formula, space group, system, functional, remark, result
Si(001)-2×1 with all other surface sites capped by H, -, "band of the antisymmetric Si-H stretch of SiH3 bonded to Ge (2 modes per cell) at the reacting site after the step SiH3CH3(g) → SiH3* + CH3* (at the two atoms of one dimer (bare Si and bare Ge)), slab model with a cell area of 2.4 nm²", rev-vdW-DF2, the product may have lower forms, harmonic vibrational frequency (intensity-weighted average) 2144 1/cm
bare monoclinic HfO2(-111), -, "reaction AlMe2* → AlMe* + Me* (further dissociation; following AlMe3 → AlMe2* + Me*; the grafted Al is bonded to two O of the surface), computational cell spanning 1.31 nm^2", r2SCAN+rVV10, so low a frequency is only rough, lower limit on νi of the TS imaginary mode 141 1/cm
CaF2, Fm-3m, "vanadium interstitial migration, path: the lowest for long-range travel, charge +2", HSE06, depends on the cell's size; not checked against measurements, "diffusion energy barrier 2.38 eV; pressure derivative of the migration barrier, dE_m/dP 13.6 Å^3"
am-In2O3, -, "In atom (bonded to 6 O at 2.06 to 2.64 Å), sample 5, generated by quenching, no defect introduced", LAK on r2SCAN geometries, "such values missed their lab check, which had only other elements; a learned potential made the glass", ¹¹⁵In NQCC (C_Q) -346 MHz
amorphous Ga-Zn oxide (Ga:Zn = 2:1), -, hydroxyl's O at interstitial H (charge -1; with two electrons trapped on metals), r²SCAN, such values missed their lab check; a learned potential made the glass; some sites may ionize in a larger cell; some sites aren't minima in HSE06; most sites include a lasting rearrangement of the glass, "mean abs(C_Q) of ¹⁷O over 34 sites 5.81 MHz; min abs(C_Q) of ¹⁷O over 34 sites 2.80 MHz; maximum magnitude of the ¹⁷O quadrupolar coupling constant C_Q over 34 sites 7.59 MHz; variability (1 SD) in the magnitude of the ¹⁷O QCC (C_Q) across 34 sites 1.18 MHz; ¹⁷O quadrupole coupling constant magnitude C_Q averaged over the 9 sites where the ¹⁷O bonds to 2 Ga 6.53 MHz; ¹⁷O NMR quadrupolar coupling magnitude abs(C_Q), averaged over the 7 sites with 1 O–Ga and 1 O–Zn bonds each 6.51 MHz"
"gallium zinc oxide (amorphous, 5 Ga per 1 Zn)", -, "O atom (bonded to 2 Ga and 1 Zn; 3.58 Å from the defect) at an O vacancy (charge 0; the missing O was bonded to 3 Ga; nearest metals Ga at 1.6 Å, Ga at 1.7 Å, Ga at 2.1 Å, Zn at 2.8 Å and Ga at 3.0 Å)", HSE06 on r2SCAN geometries, "such values missed their lab check; a learned potential made the glass; the sign means little, as η is near 1", ¹⁷O C_Q 5.54 MHz
"initially bare Mo(211), after adsorbing 12.4 Br per nm²", -, "reaction 1/2 Br2(g) → Br(surface), 0.97 nm² cell", r2SCAN+rVV10, "this method missed its lab check; a rebuilt layer, which a real surface needn't reach; r2SCAN+rVV10's magnetism here may be an artefact", "mean reaction energy between zero coverage and this coverage -2.12 eV; coverage-averaged reaction energy, 8.3 nm⁻² → this coverage -0.53 eV"
adsorbed Ag monomer at a type-B step (triangular microfacet) on Al(111), -, -, transition-state theory on RPBE with r2SCAN+rVV10's prefactor, "the same calculation in r2SCAN+rVV10 missed its lab check on barriers; only a scale, as the barrier is under 3 kT", single-path rate of adatom descent at the step via the hopping mechanism at 250 °C 1.2e+11 s⁻¹; single-path rate of adatom descent at the step via the hopping mechanism at 400 °C 2.2e+11 s⁻¹